Formula, Theory, Mean F-center absorption energy (EOM-CCSD) [eV], EOM-CCSD energy of the lowest component of the F-centre absorption band [eV], F-centre absorption band splitting by equation-of-motion CCSD [eV]
PbFCl-type calcium chloride fluoride, EOM-CCSD, 3.60, 3.38, 0.67